DFT results

Formula  Space group  Method  DOS at EF [per eV per atom]
SrLa5Mg6  Immm  DFT-r2SCAN  0.94
Ba2Rh12Si7  #174  DFT-r2SCAN  0.51
LuNiSn  #62  DFT-r2SCAN  0.45
ScPd5P  #123  DFT-r2SCAN  0.25
Pd6PtZn  Fm-3m  DFT-r2SCAN  1.39
Sc10C3Bi4  #139  DFT-r2SCAN  0.69
CoPd  #166  DFT-r2SCAN  1.07
Ca2Pd3AuAs4  #115  DFT-r2SCAN  0.27
TiPd8Sb2  #12  DFT-r2SCAN  0.34
Mg3Au3Ga2  #12  DFT-r2SCAN  0.32
YAg3Zn2  P63/mmc  DFT-r2SCAN  0.43
SrLa5As6  #12  r2SCAN+rVV10  0.57
FeBr2F2  #65  r2SCAN+U+rVV10  0.12
Pd12Pt5Au  C2/m  DFT-r2SCAN  1.32
Ti2Rh5GaB2  #127  DFT-r2SCAN  0.46
CuCoS4  #10  DFT-r2SCAN  0.40
MnSn2S4  #74  DFT-r2SCAN  0.35
BaAg3Cd2  #191  DFT-r2SCAN  0.39
Hf2Pd9Sb  #123  DFT-r2SCAN  0.28
AmZn5  P6/mmm  DFT-r2SCAN  0.41
Y2SnGe2  Cmmm  DFT-r2SCAN  0.46
Ba3InGa3  #12  DFT-r2SCAN  0.58
Cu4ScSe4  #121  DFT-r2SCAN  0.54
Sr20Ta8O39  #1  DFT-r2SCAN  0.068